Computed values

Q: What does PBEsol (partly with r2SCAN force constants) + T-matrix and Boltzmann transport give for H replacing As in zinc-blende GaAs (charge state -2, H relaxed off-center, resembling an interstitial–vacancy pair, free-carrier scattering neglected) (remark: the same calculation in r2SCAN missed its lab check on dopants that give free carriers; the defect's scattering is probably a little low; may not be converged in the phonon mesh; from a small supercell, whose images affect the defect strongly; rough, as an atom is too loosely held to be harmonic; rough, as it relaxed to another structure than r2SCAN's; that move may be an artifact of one k-point; rough, as its distortion may be an artifact of one k-point)?
A: The phonon thermal conductivity at 300 K and a defect density of 1 × 10¹⁷ cm⁻³ is 35.6 W/m·K, the kL (300 K, defect conc. 1e18 cm⁻³) is 33.6 W/m·K, the κph (T = 300 K, n_def = 1 × 10¹⁹ cm⁻³) is 24.8 W/m·K and the kph (300 K, defect conc. 1e20 cm⁻³) is 9.78 W/m·K.

Task: estimate the RPBE//r2SCAN+rVV10 result for the etch step (*Si)SiF3 + HF(g) + H2O(g) → *SiH + H2O(g) + SiF4(g) (HF breaking the last Si-Si back bond, with H2O as the proton's relay; once the site has reacted with 2 HF) on Si(111) covered by 1 ML H (one per top Si atom) (1.15 nm² slab cell) (remark: not checked against measurements; the product probably lies well above its usual form).
Answer: net reaction energy including product desorption, relative to the separated reactants -1.29 eV

Task: estimate the r2SCAN ΔSCF result for a pair made of Al replacing Ga and Li replacing Zn in monoclinic InGaZnO4 (P2/m) (Ga and Zn ordered in rows, charge -1, atom: Al with 5 O at 1.80 to 1.98 Å, part of the defect) (remark: such values missed their lab check, which had only other elements).
Answer: Al 2p BE shift referenced to the aluminum-on-gallium defect with charge 0 -0.47 eV, initial-state contribution to the Al 2p core-level shift relative to substitutional Al on the Ga site in charge state 0 -0.48 eV and final-state component of the Al 2p CLS (vs. Al_Ga with q = 0) 0.01 eV

Task: estimate the r2SCAN+rVV10 result for octafluorocyclobutane adsorbed on TiN(111), with a full layer of O in the places of the next N, and H on one O in three (adsorbed without dissociation, 1.08/nm²) (remark: not checked against measurements; an idealized termination).
Answer: E_ads (negative for stable adsorption) -0.49 eV

Task: estimate the r²SCAN result for an O atom (bonded to 3 In; 2.55 Å from the defect) at interstitial H (charge -1; as H on metal; nearest metals In at 1.8 Å, In at 2.2 Å, In at 2.5 Å, In at 3.0 Å and In at 3.2 Å) in amorphous oxide of In and Ga in the atomic ratio 2:1 (remark: such values missed their lab check; a learned potential made the glass; usually not the lowest form at this charge; includes a lasting rearrangement of the glass).
Answer: C_Q (e²qQ/h) of ¹⁷O -4.94 MHz and EFG asymmetry parameter η 0.61

Task: estimate the RPBE//rev-vdW-DF2 result for the reaction CoO(iPr-amd)* → Co(iPr-amd)* + O* on Co(0001) (iPr-amd: N,N'-diisopropylacetamidinate) (remark: the saddle has no imaginary mode on a rigid slab; the barrier may be far too high, as the path may not begin at the reactant's lowest pose).
Answer: forward barrier Ea,fwd, referenced to the adsorbed reactant 1.13 eV

Q: What does scalar-relativistic r2SCAN give for an isolated system of one neutral oxygen atom and one neutral zirconium atom (lowest-lying state found, classical elastic scattering, repulsive part of the interaction, Zr initially at rest, vs. O lab kinetic energy) (remark: not checked against measurements)?
A: The −(1/N)(dE/dx)_n at E = 118 eV is 75.7 eV Å², the −(1/N)(dE/dx)_n at E = 353 eV is 142 eV Å², the −(1/N)(dE/dx)_n at E = 1175 eV is 235 eV Å² and the −(1/N)(dE/dx)_n at E = 3526 eV is 314 eV Å².

Q: What does PBE0-D3(BJ)//ωB97X-D3(BJ) give for gaseous InCl(OtBu) (name: (tert-butoxo)chloroindium) (remark: not checked against measurements)?
A: The vertical ionization potential is 8.26 eV, the vertical electron affinity EA_v is 2.19 eV, the EA_adiab is 2.85 eV and the vertical detachment energy (VDE) of the anion is 3.34 eV.